Computed values

Within r2SCAN, a (112̄0)-oriented ordered W₀.₂₅Mo₀.₇₅Ru surface in P6̄m2, hexagonal (6.9 Å thick film) (remark: doubtful) is found to have an average DOS within approximately ±0.2 eV of the Fermi level of 1.101 states/eV per atom.
Within v2-sregTM, a (0001) film of Mn₃Co (approximately 8 Å thick, with Ni on the outermost Co sites) is found to have an average DOS within approximately ±0.2 eV of the Fermi level of 1.066 states/eV per atom.